Computed values

- La₂Ag₃ (Cmcm, no. 63): r²SCAN product of resistivity and electron mean free path along the least favourable axis 45.1 ×10⁻¹⁶ Ω m²
- Ba₂Zn (Cmc2₁, no. 36): r²SCAN product of resistivity and electron mean free path along the least favourable axis 140 ×10⁻¹⁶ Ω m²
- Y₂FeAl₃ (R3̄m, no. 166): r²SCAN product of resistivity and electron mean free path along the least favourable axis 16.1 ×10⁻¹⁶ Ω m², spin polarization P of the electric current 39 %
- Eu₂Ni₂Br (P6̄m2, no. 187): r²SCAN product of resistivity and electron mean free path along the least favourable axis 283 ×10⁻¹⁶ Ω m², spin polarization P of the electric current -57 %
- Er₂Co₇B₃ (P6/mmm, no. 191): r²SCAN product of resistivity and electron mean free path along the least favourable axis 31.5 ×10⁻¹⁶ Ω m², spin polarization P of the electric current 24 %
- Sr₂CaAg (P4mm, no. 99): r²SCAN product of resistivity and electron mean free path along the least favourable axis 71.1 ×10⁻¹⁶ Ω m², spin polarization P of the electric current 0.0 %
- SrLa₂Ru (R3̄m, no. 166): r²SCAN product of resistivity and electron mean free path along the least favourable axis 55.5 ×10⁻¹⁶ Ω m²
- Y₄Cu₃Al (Pmm2, no. 25): r²SCAN product of resistivity and electron mean free path along the least favourable axis 46.8 ×10⁻¹⁶ Ω m², spin polarization P of the electric current -15 %
- Nb₂Mn₃Ir (C2, no. 5): r²SCAN product of resistivity and electron mean free path along the least favourable axis 26.2 ×10⁻¹⁶ Ω m²
- Ba₃Sr₂Ag₂ (C2/m, no. 12): r²SCAN product of resistivity and electron mean free path along the least favourable axis 66.4 ×10⁻¹⁶ Ω m²
- CeFe2H6 (P6/mmm): r²SCAN product of resistivity and electron mean free path along the least favourable axis 480 ×10⁻¹⁶ Ω m²
- Ba₈PdP₂ (C2/m, no. 12): r²SCAN product of resistivity and electron mean free path along the least favourable axis 253 ×10⁻¹⁶ Ω m²
- Y3InO (P-1): r2SCAN+rVV10 product of resistivity and electron mean free path along the least favourable axis 107 ×10⁻¹⁶ Ω m²
- Sr₇Ca₂ (P3̄1m, no. 162): r²SCAN product of resistivity and electron mean free path along the least favourable axis 168 ×10⁻¹⁶ Ω m², spin polarization P of the electric current -65 %
- LaY₂Al (Immm, no. 71): r²SCAN product of resistivity and electron mean free path along the least favourable axis 28.2 ×10⁻¹⁶ Ω m²
- BaSr4Ca2 (C2/m): r²SCAN product of resistivity and electron mean free path along the least favourable axis 326 ×10⁻¹⁶ Ω m²
- Ba₂RhZn (P6₃/mmc, no. 194): r2SCAN+rVV10 product of resistivity and electron mean free path along the least favourable axis 169 ×10⁻¹⁶ Ω m²
- Sc₆FeIr₅ (Immm, no. 71): r²SCAN product of resistivity and electron mean free path along the least favourable axis 42.6 ×10⁻¹⁶ Ω m²
- CoSn (P6/mmm): r²SCAN product of resistivity and electron mean free path along the least favourable axis 26.0 ×10⁻¹⁶ Ω m²
- BaAl (R3̄m, no. 166): r2SCAN+rVV10 product of resistivity and electron mean free path along the least favourable axis 84.6 ×10⁻¹⁶ Ω m²
- CaLa2Ru (R3m): r²SCAN product of resistivity and electron mean free path along the least favourable axis 37.0 ×10⁻¹⁶ Ω m², spin polarization P of the electric current 11 %
- SrLa₂C (P3̄m1, no. 164): r²SCAN product of resistivity and electron mean free path along the least favourable axis 32.2 ×10⁻¹⁶ Ω m²
- Y₃Al₂Si₂ (Immm, no. 71): r²SCAN product of resistivity and electron mean free path along the least favourable axis 95.5 ×10⁻¹⁶ Ω m²
- Ba₃SiO (C2/m, no. 12): r2SCAN+rVV10 product of resistivity and electron mean free path along the least favourable axis 353 ×10⁻¹⁶ Ω m²
- Y₄C₂O (Imma, no. 74): r²SCAN product of resistivity and electron mean free path along the least favourable axis 76.9 ×10⁻¹⁶ Ω m², spin polarization P of the electric current -11 %
- Sr₈AuIn₂ (C2/m, no. 12): r²SCAN product of resistivity and electron mean free path along the least favourable axis 90.7 ×10⁻¹⁶ Ω m²
- Sr₄ZnAl (P4/mmm, no. 123): r²SCAN product of resistivity and electron mean free path along the least favourable axis 68.5 ×10⁻¹⁶ Ω m²
- Ca₆Al₂O (C2/m, no. 12): r²SCAN product of resistivity and electron mean free path along the least favourable axis 303 ×10⁻¹⁶ Ω m²
- LaYCo₈B₂ (P6/mmm, no. 191): r²SCAN product of resistivity and electron mean free path along the least favourable axis 22.0 ×10⁻¹⁶ Ω m², spin polarization P of the electric current 33 %
- Y2PtS (R-3m): r²SCAN product of resistivity and electron mean free path along the least favourable axis 49.3 ×10⁻¹⁶ Ω m²
- Y5AgGa2 (I4/mcm): r²SCAN product of resistivity and electron mean free path along the least favourable axis 62.5 ×10⁻¹⁶ Ω m²
- La₄C₂S (C2/m, no. 12): r2SCAN+rVV10 product of resistivity and electron mean free path along the least favourable axis 101 ×10⁻¹⁶ Ω m²